[ωB97M-V//r²SCAN+rVV10] (2×1)-reconstructed Si0.5Ge0.5(100) surface with each dimer atom capped by a single hydrogen atom, reaction Si-H* + Hf(NMe2)4 → Si-Hf(NMe2)3* + HNMe2 (ligand exchange on a hydrogen-ended surface), lateral cell area of 1.22 nm² (remark: not checked against measurements; a lower path may exist; one random arrangement of the alloy): Ea (relative to the adsorbed state) = 0.80 eV, relative energy of the transition state (zero = separated reactants) = -0.01 eV, backward barrier from the adsorbed products = 0.58 eV, maximum uphill energy along the full pathway through desorption, from any state to any later one = 0.80 eV
[DFT (r2SCAN)] wurtzite AlN with 16.7% Lu on the cation sublattice, (0001) film, -2% epitaxial strain, one Al40Lu8N48 SQS supercell, single-domain state (remark: the same calculation in r2SCAN+rVV10 missed its lab check): d33,eff of a clamped film along the film normal = 3.89 pm/V